Within DFT (r2SCAN), Ge2Mg2S3Te (Cm) is found to have a strong-absorption onset (α = 10 μm⁻¹) of 2.007 eV, a reflectance (589 nm) of 42.02 %, a RI at 589 nm of 4.560, an optical constant k at λ = 589 nm of 0.740, a RI at 193 nm of 1.775 and an optical constant k at λ = 193 nm of 1.976.

Within hybrid DFT (HSE06), ZrHf4C5 (110) (I4/mmm) (film thickness 9.2 Å) (remark: doubtful: it includes the strain energy of another functional's geometry) is found to have a surface energy γ of 1.8 J m⁻².

Within HISS, Co substituting for Pt in PtAu3 (P-6m2) (1 in 9) (remark: doubtful) is found to have an electronic density of states near the Fermi level (within about 0.4 eV) of 0.329 states/eV per atom.

The (100) surface of B3N2P (I-4m2) (6.9 Å film) was studied in HISS, where its VBM depth below vacuum equals 5.4 eV.

CdZn2HgS3Se (P1) was studied in SCAN+rVV10, where its calculated VBM–CBM gap equals 1.1 eV.

Within hybrid DFT (HSE06), CoNaF3 (110) (Cmcm) (film thickness 11.4 Å) is found to have a surface energy γ of 0.6 J m⁻².

BiCuRb5Sb (R3m) was studied in DFT (r2SCAN), where its average electron effective mass equals 0.19 mₑ.

The (001) surface of YGeBi (Cmcm) (12.4 Å film) was studied in HISS, where its calculated VBM–CBM gap equals 0.0 eV.